According to HSE06, a neutral Ni vacancy (site 1 of 2) in PtNi6Sn (P-6m2) (24-atom cell) (remark: doubtful: the cells may be in different spin or electronic states, so their differences needn't come from the stated change) has a mean density of states in a window of roughly ±0.4 eV centred on E_F of 0.322 states/eV per atom, a spin polarisation near the Fermi level of -16.77 %, a net magnetic moment of the simulation cell (spin only) of 13.47 Bohr magnetons and a largest local magnetic moment (spin contribution) of 0.907 Bohr magnetons.
At the HSE06 level, a KCuH2(1 1 0) slab (#12) (12.5 Å film) shows a theoretical bandgap energy of 2.6 eV.
At the r2SCAN+D3(BJ) level, a two-dimensional (2D) nanosheet of In3Ga5Se4S4 (#6) (1 layer) (remark: doubtful) shows a valence band maximum below the vacuum level of 6.1 eV.
At the PBEsol level, a neutral germanium-site vacancy (V(Ge)) (next to 4 Si) in ordered Si0.5Ge0.5 (#146) (32-atom cell, Si-rich) shows a defect formation energy of 1.5 eV.
According to r2SCAN+rVV10, a gallium-for-aluminum substitution (Ga(Al)) (site 2 of 3) in La2PtPd3Al4 (#115) (1 in 16) has a substitutional energy of 0.0 eV.
According to HSE06, a manganese-for-iron substitution (Mn(Fe)) in LiFeO3 (#148) (1 in 8) (remark: doubtful: it includes the strain energy of another functional's geometry) has a substitutional energy of -0.4 eV.
According to HSE06, a (0001) surface slab of Mn2Ga2Si (about 10 Å thick (on the ordered crystal's own axes), with In for the outermost Ga) has a theoretical bandgap energy of 0.0 eV.
According to PBEsol, a bismuth-for-gallium substitution (Bi(Ga)) in MAX-phase Ta2GaC (1 in 8) has a substitutional energy of 2.0 eV.
At the HISS level, a (10-10) film of YPt2Sn (about 12 Å thick, with Ni for the outermost Pt) shows a theoretical bandgap energy of 0.0 eV.
At the HSE12s level, a MnPdGa2(1 1 0) slab (#123) (7.9 Å film) shows a magnetic moment of 1.0 μ_B/atom.
According to MACE-MPA-0 (machine-learned potential), Ti8Ta4Co3Ni (#139) has a formation enthalpy of -0.2 eV/atom.
According to PBEsol, a vanadium-for-molybdenum substitution in rocksaline MgMoN2 (1 in 8) (remark: doubtful) has a theoretical largest gap near E_F of 0.478 eV.
According to OFR2, In4Ga3Te6Se (#2) has a mean density of states in a window of roughly ±0.4 eV centred on E_F of 0.443 states/eV per atom.
At the HSE06 level, a neutral Ga-on-Cu antisite (8-fold site) in YCu4Ga (Cmmm) (36-atom cell) shows a mean density of states in a window of roughly ±0.4 eV centred on E_F of 0.366 states/eV per atom.
According to HSE06, C substituting for B in hR24-WB3 (R-3m) (1 in 24) (remark: doubtful: it includes the strain energy of another functional's geometry) has a substitutional energy of 1.6 eV.
According to PBEsol, neutral antisite vanadium on the gallium sublattice (site 1 of 2) in V12Ga3Sn (#47) (32-atom cell) has a mean density of states in a window of roughly ±0.4 eV centred on E_F of 1.288 states/eV per atom.
At the HISS level, a two-dimensional (2D) nanosheet of ScAgP2Se6 shows a valence band maximum below the vacuum level of 6.7 eV.
According to r2SCAN, a neutral carbon-site vacancy (V(C)) (next to 6 Nb) in Nb3TiC2Sn2 (#156) (32-atom cell, from the pure elements) (remark: doubtful) has a defect formation energy of 2.2 eV.
At the HSE06 level, a selenium-for-sulfur substitution (Se(S)) (site 2 of 2) in Ag2Al2S3Te (#5) (8.33% Se) shows a length of lattice vector a of 12.11 angstrom, a lattice parameter b of 5.847 angstrom, a c lattice constant of 6.038 angstrom, a ⟨d⟩ from the doped site to its 4 NNs of 2.552 angstrom and a ΔV_atom/V_atom of 0.947 %.
At the LDA level, a Ca3Mg4(0001) slab (#176) (5.4 Å film) shows a vacuum work function of 2.1 eV.
At the r2SCAN-L level, a neutral I interstitial in AgCu2I4 (P-42m) (28-atom cell) shows a mean density of states in a window of roughly ±0.4 eV centred on E_F of 0.781 states/eV per atom.
At the PBEsol level, a lead-for-antimony substitution (Pb(Sb)) (site 1 of 3) in Au5Sb3 (#25) (1 in 12) (remark: doubtful) shows a mean density of states in a window of roughly ±0.4 eV centred on E_F of 0.372 states/eV per atom.
According to TM, the (100) surface of SrMg2Zn2 (I4/mmm) (13.3 Å film) (remark: doubtful: it includes the strain energy of another functional's geometry) has a surface formation energy of 0.9 J m⁻².
At the PBEsol level, the (001) surface of La6ZnGa5 (Immm) (7.9 Å film) shows a mean density of states in a window of roughly ±0.2 eV centred on E_F of 1.212 states/eV per atom.